compound, symmetry, system, functional, remark, result
Ga1 Yb1, "Pm-3m, #221", "(110) surface plane, 12.4 Å slab", HSE06, 4f levels left out, calculated band gap 0.0 eV
Mo6Ni7, R-3m, "(10-11) surface, 12.1 Å film", EAM (force field), -, surface energy 2.2 J/m²